Simulation summary

Hf3Si2 (space group P4/mbm, tetragonal), (100) slab, 17.4 Å thin film by DFT (PBEsol) → density of states within about 0.2 eV of the Fermi level 0.768 states/eV per atom
Mo2Al (space group P-3m1), (10-11) surface, 11.0 Å film by r²SCAN+SOC → density of states within about 0.2 eV of the Fermi level 0.534 states/eV per atom
HfCu2In, (110) film, about 9 Å thick, with Ni for the outermost Cu by DFT (PBEsol) → density of states within about 0.2 eV of the Fermi level 0.613 states/eV per atom
WIr2Al8 (space group Immm, orthorhombic), (001) slab, 11.0 Å thin film by DFT (r2SCAN) → density of states within about 0.2 eV of the Fermi level 0.353 states/eV per atom
Ir3Co (space group I4/mmm, tetragonal), (100) slab, 7.5 Å thin film by DFT (PBEsol) → density of states within about 0.2 eV of the Fermi level 1.449 states/eV per atom, spin polarisation near the Fermi level -15.18 %, largest spin moment on one atom 1.635 μB
Sc2NiGa (space group P4/mmm, tetragonal), (110) slab, 6.8 Å thin film by HISS (remark: doubtful) → density of states within about 0.2 eV of the Fermi level 0.396 states/eV per atom
Pd8In (space group I4/mmm), (110) surface, 17.6 Å film by DFT (r2SCAN) → density of states within about 0.2 eV of the Fermi level 1.169 states/eV per atom
Nb4InC2Se (space group P-6m2, hexagonal) by DFT (PBEsol) → density of states within about 0.2 eV of the Fermi level 0.384 states/eV per atom, shear modulus (Hill average) 104.8 GPa, Young's modulus (Hill average) 263.8 GPa, elastic constant C11 308.6 GPa, elastic constant C12 82.76 GPa, elastic constant C13 142.1 GPa
YHf2Rh3 (space group P4/mmm, tetragonal) by DFT (LDA) → density of states within about 0.2 eV of the Fermi level 0.803 states/eV per atom
RuSn2 (space group I4/mcm, tetragonal), (100) slab, 9.5 Å thin film by hybrid DFT (HSE06) → density of states within about 0.2 eV of the Fermi level 0.561 states/eV per atom
Nb2WRuO8 (space group Cmmm, orthorhombic), (010) slab, 6.9 Å thin film by hybrid DFT (HSE06) → density of states within about 0.2 eV of the Fermi level 0.360 states/eV per atom
TiCoGe2 (space group P4/nmm), (100) surface, 3.7 Å film by r²SCAN+rVV10 (remark: doubtful) → density of states within about 0.2 eV of the Fermi level 0.583 states/eV per atom
CaRuCuSi2 (space group I-4m2, tetragonal), (100) slab, 6.0 Å thin film by r²SCAN+SOC → density of states within about 0.2 eV of the Fermi level 0.466 states/eV per atom
LaNiSnSi (space group Cmcm, orthorhombic), (001) slab, 8.6 Å thin film by DFT (PBEsol) → density of states within about 0.2 eV of the Fermi level 0.625 states/eV per atom
In4SbTe3 (space group I4/mmm, tetragonal) by SOGGA → density of states within about 0.2 eV of the Fermi level 0.356 states/eV per atom
In2Sb2Se3Te3 (space group C2/m, monoclinic) by r²SCAN+D4+SOC → density of states within about 0.2 eV of the Fermi level 0.354 states/eV per atom
TiNbRu2 (space group P4/mmm, tetragonal), (110) slab, 10.8 Å thin film by DFT (r2SCAN) (remark: doubtful) → density of states within about 0.2 eV of the Fermi level 0.657 states/eV per atom
Sr3RhN3 (space group P6_3/m, hexagonal), (0001) slab, 13.1 Å thin film by DFT (PBEsol) → density of states within about 0.2 eV of the Fermi level 0.863 states/eV per atom
hexagonal W2N3, 2D sheet, layer count 3 by r²SCAN+D3(BJ) → density of states within about 0.2 eV of the Fermi level 0.353 states/eV per atom
Au7Ag2In2 (space group C2/m, monoclinic), (110) slab, 12.4 Å thin film by hybrid DFT (HSE06) (remark: doubtful: the cells may differ in a second way, such as a distortion that only some of them made, so their differences needn't come from the stated change) → density of states within about 0.2 eV of the Fermi level 0.327 states/eV per atom
W4Mo3 (space group C2/m, monoclinic), (110) slab, 8.6 Å thin film by hybrid DFT (HSE06) → density of states within about 0.2 eV of the Fermi level 0.576 states/eV per atom
Ta2NbGa2 (space group P4/mbm) by DFT (PBEsol) → density of states within about 0.2 eV of the Fermi level 0.344 states/eV per atom, shear modulus (Hill average) 115.5 GPa, Young's modulus (Hill average) 289.2 GPa, elastic constant C11 333.0 GPa, elastic constant C12 126.3 GPa, elastic constant C13 134.5 GPa
FePt2 (space group I41/amd), (001) surface, 5.7 Å film by DFT (r2SCAN) → density of states within about 0.2 eV of the Fermi level 0.850 states/eV per atom, largest spin moment on one atom 3.579 μB
TiBiSe2 (space group P-6m2, hexagonal), (11-20) slab, 3.5 Å thin film by DFT (PBEsol) → density of states within about 0.2 eV of the Fermi level 0.532 states/eV per atom, largest spin moment on one atom 0.306 μB